Simulation summary

| Crystal | Space group | Functional | Result |
|---|---|---|---|
| ZnGa12Al6 | R-3 | r²SCAN | resistivity–mean free path product along the worst axis 12.4 ×10⁻¹⁶ Ω m² |
| Ti3Rh2Au | P4/mmm | r²SCAN | volume 15.5 A^3/atom |
| OsP3O9 | P-1 | r²SCAN | absolute value of the spin moment μS at the Os site (SOC included) 0.51 μ_B |
| ScAgGa | C2/m | r²SCAN | imaginary part of the dielectric constant due to interband transitions at 3 eV 11; imaginary part of the dielectric constant due to interband transitions at 5 eV 9.5 |
| Sr2ZrPd3As4 | P-4m2 | r²SCAN | enthalpy of formation -0.96 eV/atom |
| CoNi5 | Amm2 | r²SCAN | Co 3d partial density of states at the Fermi level per eV per Co atom 0.87; Ni 3d partial density of states at the Fermi level per eV per Ni atom 1.26 |
| Ba2Ag2Au15 | R-3m | r²SCAN | mean interband ε″ (800–2500 nm) 47 |
| MgNbZn6 | P4/mmm | r²SCAN | nearest-neighbour bond length d(Nb–Zn) 2.76 Å; distance between nearest zinc atoms 2.76 Å; nearest-neighbour bond length d(Mg–Zn) 2.79 Å |
| Sr3In4Ge4 | Immm | r²SCAN | occupation n_4p per Ge atom 3.2; occupied Ge 4p band center relative to the Fermi level -2.67 eV |
| Zn2Ga6Al | R3 | r²SCAN | width of the hyperbolic frequency range 0.00 eV; mean interband ε″ (800–2500 nm) 111 |
| PdAuS2 | R-3m | r²SCAN | nearest-neighbour bond length d(Au–S) 2.28 Å; nearest-neighbour bond length d(Pd–S) 2.43 Å |
| GeSeBr | C2/m | r2SCAN+rVV10 | hole eff. mass (10° from bc-plane normal) 0.48 m_e; effective hole mass along a direction tilted 10° from the c axis 1.3 m_e; hole effective mass along [010] 2.3 m_e |